Within HSE06 on r2SCAN+rVV10 geometries, rs-AlN with 16.7 cation% Zn and 8.33 cation% Ta (stress-free, Al36Zn8Ta4N48 SQS supercell, one configuration) (remark: this method missed its lab check) is found to have a calculated band gap (counting any defect levels) of 2.01 eV.
Pca2_1 HfO2:(Al,Ti) with 12.5% Al and 6.25% Ti on the cation sublattice and 3.12% charge-compensating V_O on the O sublattice (no applied stress, one quasirandom Hf26Al4Ti2O62 supercell, lowest-energy route found for polarity inversion of 32 f.u., path unconstrained) was studied in HSE06 on r2SCAN+rVV10 geometries (remark: the polar phase is strongly distorted), where its calculated band gap (at the transition state) equals 4.84 eV.
Within rev-vdW-DF2, a bilayer of α-In2Se3 (fourfold side down) in AbBcA CaAbC stacking (stacking notation starts at the bottom, capitals mark anions) (remark: not checked against measurements; rough, as the gap is nearly or fully closed; a layer's own planes slip at some shifts, so it may keep its form only by symmetry; a negative gap means that bands overlap) is found to have a calculated band gap of -0.04 eV.
Within r2SCAN, non-polar orthorhombic (Pbcn) Hf0.5Zr0.5O2 with Be on 3.12% of the cation sites and compensating vacancies on 1.56% of the O sites (stress-free, one quasi-random Zr16Hf15BeO63 cell) (remark: not checked against measurements) is found to have a calculated band gap (counting any defect levels) of 4.56 eV.
polar orthorhombic (Pca2_1) Hf0.5Zr0.5O2, Ge on 6.25% of cation sites, uncompensated O vacancies on 1.56% of O sites (stress-free, Hf15Zr15Ge2O63 SQS supercell, one configuration) was studied in r2SCAN+rVV10 (remark: not checked against measurements), where its calculated band gap (counting any defect levels) equals 3.01 eV.
Within LDA, yttrium-doped tetragonal ZrO2 (space group P42/nmc) with Y on 6.25% of its cation sites and compensating vacancies on 1.56% of its O sites (lattice-matched to the polar phase's (001) plane under -1% biaxial strain, own minimum-energy orientation, cation disorder from a single Zr30Y2O63 SQS) (remark: not checked against measurements) is found to have a calculated band gap (counting any defect levels) of 3.95 eV.
bulk o-HfO2 (space group Pca2_1) (equilibrium lattice at zero stress) was studied in HSE06 on r2SCAN+rVV10 geometries (remark: not checked against measurements), where its calculated band gap equals 6.12 eV.
Within r2SCAN+rVV10, the 180° domain wall on the (31-40) plane in wurtzite InN (IDB* with kinks 3.5 u.c. apart, migration step = shift of the existing kinks, -2% biaxial strain ⊥ c) (remark: not checked against measurements; one structure has almost no gap; small changes of the gap are unreliable) is found to have a calculated band gap (of a single domain, on the supercell's k-mesh) of 0.02 eV, a calculated band gap (with the walls, on the supercell's k-mesh) of 0.06 eV, a valence band edge relative to a single domain's of 0.01 eV and a conduction band edge relative to a single domain's of 0.05 eV.
strontium-doped tetragonal HfO2 (space group P42/nmc) with Sr on 6.25% of its cation sites and compensating vacancies on 3.12% of its O sites (lattice-matched to the polar phase's (111) plane under -2% biaxial strain, own minimum-energy orientation, cation disorder from a single Hf30Sr2O62 SQS) was studied in r2SCAN (remark: not checked against measurements; the tetragonal cell is distorted, and is tetragonal only on average), where its calculated band gap (counting any defect levels) equals 4.67 eV.
wurtzite-type Al0.83Sc0.17N with indium substituted on 4.17% of the cation sites (stress-free, Al38Sc8In2N48 SQS supercell, one configuration) was studied in HSE06 (remark: this method missed its lab check), where its calculated band gap (counting any defect levels) equals 4.89 eV.
Within r2SCAN+rVV10, P42/nmc tetragonal Hf0.5Zr0.5O2 containing 6.25% tellurium on the metal sites (stress-free, Hf15Zr15Te2O64 SQS supercell, one configuration) (remark: not checked against measurements) is found to have a calculated band gap (counting any defect levels) of 3.81 eV.
Within HSE06 on r2SCAN+rVV10 geometries, m-HfO2 (space group P21/c) with uncompensated oxygen vacancies at 3.12% of oxygen sites (lattice-matched to the (001) plane of the polar phase at -2% biaxial strain, in its own lowest-energy orientation, Hf32O62 supercell) (remark: not checked against measurements) is found to have a calculated band gap (counting any defect levels) of 1.96 eV.
Within HSE06 on r2SCAN+rVV10 geometries, Ca+Hf co-substituted GaN in the zinc blende structure (cation site fractions: Ca 25%, Hf 25%) (stress-free, Ga24Ca12Hf12N48 SQS supercell, one configuration) (remark: this method missed its lab check) is found to have a calculated band gap (counting any defect levels) of 2.23 eV.
wurtzite GaN with Zn on 12.5% of the cation sites and Sn on 12.5% of the cation sites (stress-free, one quasi-random Ga36Zn6Sn6N48 cell) was studied in r2SCAN+rVV10 (remark: the same calculation in HSE06 missed its lab check), where its calculated band gap (counting any defect levels) equals 0.87 eV.
Within HSE06 on r2SCAN+rVV10 geometries, Lu,Nb-codoped polar orthorhombic ZrO2 (Pca2₁) with 3.12% Lu and 3.12% Nb on the cation sites (no applied stress, one quasirandom Zr30LuNbO64 supercell, lowest-energy route found for polarity inversion of 32 f.u., path unconstrained) is found to have a calculated band gap (at the transition state) of 4.92 eV.
Pca2_1 HfO2:(La,Sc) with 6.25% La and 6.25% Sc on the cation sublattice and 3.12% charge-compensating V_O on the O sublattice (stress-free, Hf28La2Sc2O62 SQS supercell, one configuration) was studied in HSE06 on r2SCAN+rVV10 geometries (remark: not checked against measurements), where its calculated band gap (counting any defect levels) equals 5.02 eV.